Simulation summary

* K4Mg2SiSn (Amm2): PBEsol+D3(BJ) theoretical lowest direct bandgap 0.451 eV
* MoO8V2 (Cmm2), +0.75% uniaxial deformation along [100]: GW (G0W0 from r²SCAN) theoretical lowest direct bandgap 2.458 eV
* O8P2Zn3 (P-1), -1.5% uniaxial deformation along [010]: r²SCAN theoretical lowest direct bandgap 4.244 eV
* F6PtTl2 (P-3m1), -3% uniaxial deformation along [1-100]: r²SCANh theoretical lowest direct bandgap 3.546 eV, median optical excitation energy 8.183 eV